formula	symmetry	method	result
BaLa2MgS5	I4/mcm	DFT (PBEsol)	electron effective mass m* 0.46 m0
Zr3Co2Cu intermetallic	Cmmm	DFT (PBEsol)	mean atomic volume 15.9 Å^3/atom
indium aluminum nitride (In2AlN3)	I4/mmm	DFT (r2SCAN)	calculated electronic band gap 1.35 eV
Cr2Rh3 intermetallic	I4/mmm	TM	calculated electronic band gap 0.00 eV